Computed values

DFT-PBEsol run on In3Sc2Y2N7 (space group C2/m), neutral missing Y atom, 42-atom simulation cell (remark: doubtful: the moment doesn't fit the electron count, so bands are partly filled on this k-mesh) finished: net spin magnetisation per cell = 1.747 μB, max. atomic spin moment ms = 0.245 μB
rVV10 run on alpha-arsenic telluride (space group C2/m), vanadium dopant on a Te site (site 1 of 3), doped with 5.56% vanadium finished: net spin magnetisation per cell = 2.998 μB, max. atomic spin moment ms = 2.207 μB
DFT (r2SCAN) run on Mg2CdZnO4 (space group P4/mmm), neutral Mg vacancy (site 1 of 2), 32-atom cell (remark: doubtful: the moment doesn't fit the electron count, so bands are partly filled on this k-mesh) finished: net spin magnetisation per cell = 1.731 μB, max. atomic spin moment ms = 0.224 μB
optB88-vdW run on AlIn2P3 (space group C222), neutral missing P atom (next to 1 Al and 3 In), 24-atom simulation cell (remark: doubtful) finished: net spin magnetisation per cell = 0.357 μB, max. atomic spin moment ms = 0.082 μB
DFT-PBEsol run on PdBaI4O12 (space group P1), Sn dopant on an I site (site 3 of 4), doped with 25% tin finished: net spin magnetisation per cell = 1 μB, max. atomic spin moment ms = 0.396 μB
DFT (r2SCAN) run on TaVO4 (space group C2/m), neutral Ta-on-vanadium antisite defect, 36-atom simulation cell finished: net spin magnetisation per cell = 12 μB, max. atomic spin moment ms = 1.887 μB
mBEEF run on NaCNS (space group Pnma), P substituting for S, 1 in 8 finished: net spin magnetisation per cell = 1.003 μB, max. atomic spin moment ms = 0.342 μB
DFT (r2SCAN) run on Al2InSc3N6 (space group P-3m1), neutral missing Al atom, 48-atom simulation cell (remark: doubtful: the moment doesn't fit the electron count, so bands are partly filled on this k-mesh) finished: net spin magnetisation per cell = 2.312 μB, max. atomic spin moment ms = 0.254 μB
DFT (r2SCAN) run on Ir3Fe (space group Pm-3m), In dopant on an Ir site, 1 of 24 replaced (remark: doubtful) finished: net spin magnetisation per cell = 30.02 μB
r²SCAN+rVV10 run on AgNCO (space group P21/m), Pd dopant on an Ag site, 1 of 8 replaced finished: net spin magnetisation per cell = 1 μB, max. atomic spin moment ms = 0.621 μB
DFT (r2SCAN) run on Li3MnO4 (space group Pmn21), F substituting for O (site 1 of 3), 12.5% F finished: net spin magnetisation per cell = 5 μB, max. atomic spin moment ms = 2.427 μB
PBEsol+D3 run on In2Ga4PAs5 (space group P3m1), Pb substituting for In (next to 1 As and 3 P), 1 in 8 (remark: doubtful: the moment doesn't fit the electron count, so bands are partly filled on this k-mesh) finished: net spin magnetisation per cell = 0.511 μB, max. atomic spin moment ms = 0.091 μB
r²SCAN+D3(BJ) run on RbInP (space group C2/m), neutral In vacancy, 36-atom cell (remark: doubtful) finished: net spin magnetisation per cell = 0.500 μB, max. atomic spin moment ms = 0.148 μB
r²SCAN+rVV10 run on MgC2 (space group P42/mnm), Mo substituting for Mg, 1 in 16 finished: net spin magnetisation per cell = 2 μB, max. atomic spin moment ms = 1.208 μB
DFT-PBEsol run on tetragonal strontium titanate, Ru dopant on a Ti site, 1 of 8 replaced finished: net spin magnetisation per cell = 2 μB, max. atomic spin moment ms = 1.132 μB
optB88-vdW run on CuK2Br3 (space group Pnma), neutral missing Br atom (site 1 of 3), 48-atom simulation cell finished: net spin magnetisation per cell = 1 μB, max. atomic spin moment ms = 0.514 μB
DFT (r2SCAN) run on InAl4P2As3 (space group I-4m2), Ti substituting for In, 1 in 5 finished: net spin magnetisation per cell = 1 μB, max. atomic spin moment ms = 0.867 μB
DFT-PBEsol run on K2Li2PbO4 (space group C2/m), neutral K vacancy, 27-atom cell finished: net spin magnetisation per cell = 1 μB, max. atomic spin moment ms = 0.130 μB
rVV10 run on Mo4S5Te3 (space group Pm), Bi substituting for Te (site 1 of 3), 1 in 6 (remark: doubtful: the moment doesn't fit the electron count, so bands are partly filled on this k-mesh) finished: net spin magnetisation per cell = 0.875 μB, max. atomic spin moment ms = 0.201 μB
DFT (LDA) run on BeBaPH (space group P3m1), Cu dopant on a Be site, 1 of 9 replaced (remark: doubtful) finished: net spin magnetisation per cell = 0.246 μB, max. atomic spin moment ms = 0.044 μB
PBEsol+SOC run on TlMoOI4 (space group P1), neutral missing I atom (site 2 of 2), 28-atom simulation cell (remark: not the ground state; doubtful: the moment doesn't fit the electron count, so bands are partly filled on this k-mesh) finished: net spin magnetisation per cell = 4.467 μB, max. atomic spin moment ms = 1.166 μB, maximum on-site orbital magnetic moment (absolute value) = 0.068 μB
HSE06+D3(BJ) run on Po2Bi2Se (space group R-3m), neutral missing Bi atom, 35-atom simulation cell (remark: doubtful) finished: net spin magnetisation per cell = 3 μB
SOGGA11 run on NiBa3Sb2O9 (space group P-3m1), Hf dopant on a Sb site, 1 of 4 replaced (remark: doubtful: the moment doesn't fit the electron count, so bands are partly filled on this k-mesh) finished: net spin magnetisation per cell = 2.105 μB, max. atomic spin moment ms = 1.649 μB
DFT-PBEsol run on SrCaCu2F8 (space group I-4), neutral Li interstitial, 24-atom cell finished: net spin magnetisation per cell = 3 μB, max. atomic spin moment ms = 0.611 μB
DFT (r2SCAN) run on TaAg3Se2Te2 (space group Cmm2), neutral missing Ta atom, 32-atom simulation cell (remark: doubtful: the moment doesn't fit the electron count, so bands are partly filled on this k-mesh) finished: net spin magnetisation per cell = 1.49 μB, max. atomic spin moment ms = 0.297 μB
DFT-PBEsol run on In5AlP6 (space group Pmm2), neutral P vacancy (site 3 of 4), 24-atom cell (remark: doubtful) finished: net spin magnetisation per cell = 0.443 μB, max. atomic spin moment ms = 0.037 μB
r²SCAN+D3(BJ)-ATM run on rutile SnO2 (space group P42/mnm), P substituting for O, 12.5% P finished: net spin magnetisation per cell = 1 μB, max. atomic spin moment ms = 0.557 μB
DFT-PBEsol run on Tl2YRbCl6 (space group R3), neutral missing Tl atom (site 2 of 2), 30-atom simulation cell (remark: doubtful: the moment doesn't fit the electron count, so bands are partly filled on this k-mesh) finished: net spin magnetisation per cell = 0.552 μB, max. atomic spin moment ms = 0.104 μB
WC run on ZnMoO4 (space group P2/c), Mn substituting for Mo, 1 in 4 finished: net spin magnetisation per cell = 1 μB, max. atomic spin moment ms = 1.824 μB
DFT (r2SCAN) run on Al2CS (space group P-4m2), Hg dopant on an Al site, 1 of 16 replaced finished: net spin magnetisation per cell = 1 μB, max. atomic spin moment ms = 0.174 μB
SCAN run on InScO3 (space group R-3), Cl dopant on an O site, doped with 16.7% chlorine (remark: doubtful: the moment doesn't fit the electron count, so bands are partly filled on this k-mesh) finished: net spin magnetisation per cell = 0.814 μB, max. atomic spin moment ms = 0.299 μB
r²SCAN+rVV10 run on CuRh2 (space group P-3m1), Co dopant on a Cu site, 1 of 9 replaced (remark: doubtful) finished: net spin magnetisation per cell = 3.763 μB